Task: estimate the PBE result for tetragonal C2 Co6 Mg1 Ti1 [P4/mmm, no. 123] (under uniaxial strain of +2% in the [100] direction, other dimensions fixed) (remark: doubtful: the average over energy may be far from the value at the Fermi level itself, and can even change the other way).
Answer: N(E) within ~0.2 eV of E<sub>F</sub> 0.461 states/eV per atom

Task: estimate the r2SCAN result for hexagonal Bi2 Cd1 K2 Zn1 [P-6m2, no. 187].
Answer: formation enthalpy -0.37 eV atom⁻¹